Calculated properties

r²SCAN+rVV10 predicts that the band of the symmetric Mo-Cl stretch of Cl bonded to Mo (one mode per cell) at the reacting site after the step O-H* + O-MoOCl3* → (O)2MoOCl2* + HCl (earlier: MoOCl4 binds at O-H and loses Cl as HCl) on amorphous SiO2 with 4.1 OH per nm² (1.5 nm² cell) (remark: one small patch, and a learned potential made the glass; the product may have lower forms) has an average length of the stretching bonds of 2.308 Å and a longitudinal Cartesian force constant between the bonded atoms of 10.2 eV/Å².